First-principles data

Zn2Ga2O5 [R3m]; hybrid DFT (HSE06); energy of formation: -1.72 eV/atom
SrPdAu4 [No. 187]; SCAN+rVV10; calculated band gap: 0.00 eV